First-principles data

* Al2NiRu4W in R-3m, #166, -2.4% isotropic strain within the (10-10) plane: r2SCAN a-axis lattice constant 4.289 Å, c-axis length 20.13 Å, volumetric mass density 11.13 g/cm3, average distance from each atom to its closest neighbor 2.491 Å, minimum first-shell coordination distance d_min of Ru 2.469 Å, d_max from Ru to its first coordination shell 3.029 Å